PBEsol predicts that a neutral vacant Zr site in ZrNi4Zn (F-43m) (pure-element reservoirs, 24-atom supercell) has a defect formation energy of 4.18 eV. PET-OMat-S (machine-learned potential) predicts that a neutral Se-on-S antisite in Pt5S2Se8 (P-3m1) (pure-element reservoirs, 45-atom supercell) (remark: doubtful: it includes the strain energy of another functional's geometry) has a defect formation energy of 0.00 eV. PBEsol predicts that a neutral P-on-Al antisite (next to 3 As and 1 P) in Al2PAs (R3m) (pure-element reservoirs, 28-atom supercell) has a defect formation energy of 2.68 eV. SevenNet-l3i5 (machine-learned potential) predicts that a neutral vacant Ti site (site 1 of 3) in ZrTiN2 (Amm2) (pure-element reservoirs, 24-atom supercell) has a defect formation energy of 3.00 eV. PBE+D3(BJ) predicts that a neutral Al-on-As antisite in zinc-blende AlAs (F-43m) (32-atom cell, Al-rich) (remark: doubtful: it includes the strain energy of another functional's geometry) has a defect formation energy of 3.13 eV. WC predicts that a neutral vacant Ge site (site 6 of 6) in SnSiGe2 (Pm) (pure-element reservoirs, 24-atom supercell) (remark: doubtful: it includes the strain energy of another functional's geometry) has a defect formation energy of 1.28 eV. PBE predicts that a neutral vacant N site (site 2 of 4) in Sc2InN3 (P-3m1) (pure-element reservoirs, 36-atom supercell) has a defect formation energy of 1.21 eV. PBE+D3 predicts that a neutral native Si interstitial in GeSi2O6 (C2) (pure-element reservoirs, 36-atom supercell) (remark: doubtful: it includes the strain energy of another functional's geometry) has a defect formation energy of 2.04 eV. PBEsol gives a neutral Sb vacancy (site 3 of 3) in a sheet of BiSb3Te6 (20-atom cell, from the pure elements) a defect formation energy of 1.78 eV. PBEsol predicts that a neutral native In interstitial in cubic indium(III) arsenide (F-43m) (supercell of 32 atoms, under indium-rich conditions) has a defect formation energy of 2.46 eV. PBEsol gives a neutral vacant Mg site in magnesite (magnesium carbonate) (pure-element reservoirs, 40-atom supercell) a defect formation energy of 9.18 eV. PBE+rVV10L predicts that a neutral Sb vacancy in Ga2AlAs2Sb (Imm2) (30-atom cell, from the pure elements) (remark: doubtful: it includes the strain energy of another functional's geometry) has a defect formation energy of 2.38 eV. PBE gives a neutral N vacancy in rock-salt ZrN (Fm-3m) (32-atom cell, N-rich) (remark: doubtful) a defect formation energy of 3.15 eV. PBE gives a neutral Ti vacancy (6-fold site) in Ti4BNS2 (P-3m1) (32-atom cell, from the pure elements) (remark: doubtful: it includes the strain energy of another functional's geometry) a defect formation energy of 5.25 eV. PBEsol gives a neutral vacant B site in MnB2 (manganese diboride) (P6/mmm) (supercell of 24 atoms, under boron-rich conditions) a defect formation energy of 0.62 eV. r2SCAN gives a neutral vacant In site in Zr2InC MAX phase (pure-element reservoirs, 32-atom supercell) a defect formation energy of 2.81 eV.